{"formula": "Tl2BeGeTe4", "sg": "I-42m", "xc": "r2SCAN+SOC", "valence spin splitting [meV]": 2, "conduction spin splitting [meV]": 15}
{"formula": "RbK2GdCr2O8", "sg": "C2", "xc": "r2SCAN+U", "other spins edge below the valence band top [eV]": 2.19, "other spins edge above the conduction band bottom [eV]": 0.79}
{"formula": "SrAgGaF6", "sg": "P-31c", "xc": "r²SCAN", "volume [Å³ per atom]": 14.6}
{"formula": "Ca5ZnIn4", "sg": "P4/mmm", "xc": "r²SCAN", "permittivity at 633 nm (ε1)": -7.9, "permittivity at 633 nm (ε2)": 12}
{"formula": "Y2Co3IrP4", "sg": "P-4m2", "xc": "r²SCAN", "log moment slope with log volume": 11.9, "hydrostatic bulk modulus [GPa]": 170}
{"formula": "Sr2Pd4Sn3Bi", "sg": "P-4m2", "xc": "r²SCAN", "states at Fermi level with spin-orbit coupling [per eV per atom]": 0.47}
{"formula": "Pd2BiAs", "sg": "R-3m", "xc": "r²SCAN", "nearest neighbours (Pd–As) [Å]": 2.54, "nearest neighbours (Pd–Bi) [Å]": 3.03}
{"formula": "Zr4NbFe5", "sg": "P4/mmm", "xc": "r²SCAN", "states at the Fermi level per eV per atom of its element (Zr 4d)": 0.37, "states at the Fermi level per eV per atom of its element (Nb 4d)": 0.76, "states at the Fermi level per eV per atom of its element (Fe 3d)": 0.41}
{"formula": "CuSe2Br", "sg": "P2_1/c", "xc": "r2SCAN+rVV10", "hole mass (at 5° from a) [m_e]": 0.92, "hole mass (along b) [m_e]": 1.6, "hole mass (at 5° from the normal to the ab plane) [m_e]": 7.2}
{"formula": "Pd2InSn", "sg": "Pmmn", "xc": "r²SCAN", "states at the Fermi level [per eV per atom]": 0.46}
{"formula": "LaNi4Ag", "sg": "F-43m", "xc": "r2SCAN+SOC", "spin magnetisation [T]": 0.19}
{"formula": "CrAl10", "sg": "Fd-3m", "xc": "r²SCAN", "states at the Fermi level [per eV per atom]": 0.40}
{"formula": "karrooite (magnesium dititanate)", "xc": "r²SCAN", "bulk over shear modulus": 2.25, "longitudinal sound speed [km/s]": 8.80, "transverse sound speed [km/s]": 4.65, "mean sound speed [km/s]": 5.20, "Debye temperature [K]": 689, "minimum lattice thermal conductivity [W/(m K)]": 2.0}
{"formula": "Sc6MnCo5", "sg": "Immm", "xc": "r²SCAN", "field gradient Vzz (Mn) [×10²¹ V/m²]": 0.75, "field gradient's asymmetry (Mn)": 0.75, "quadrupole coupling size (Mn) [MHz]": 5.97, "highest NQR line (Mn) [MHz]": 1.64}
{"formula": "C28H28CuN2O8", "sg": "P-1", "xc": "r2SCAN+rVV10", "net moment [μB per atom]": 0.01}
{"formula": "Mg2Cd2Te3Se", "sg": "C2", "xc": "r2SCAN+rVV10 shifted to the HSE06 gap", "calculated onset above band gap [eV]": 0.08, "onset of direct absorption at 10 per μm [eV]": 3.47, "direct absorption at 589 nm [per μm]": 0.00, "efficiency of an ideal solar cell 0.5 μm thick by direct absorption [%]": 14.0}